DFT results

Calculations on gaseous Re(SiHCl2)Cl4 with ωB97M-V//ωB97X-D3(BJ) (remark: the singlet is spin-contaminated, so the true gap may be twice this; strong spin-orbit coupling is left out) yield a singlet–triplet splitting E(S) − E(T) of 31.6 kJ mol⁻¹. With r2SCAN-D4//ωB97X-D3(BJ), we obtain for gaseous Mo(CH3N(CH3)NH)Br3 (remark: the singlet is spin-contaminated, so the true gap may be twice this) a singlet–triplet splitting E(S) − E(T) of 39.1 kJ mol⁻¹. With r2SCAN-D4//ωB97X-D3(BJ), we obtain for gaseous Mo(CH3N(CH3)NH)I3 (remark: the singlet is spin-contaminated, so the true gap may be twice this) a singlet–triplet splitting E(S) − E(T) of 36.2 kJ mol⁻¹.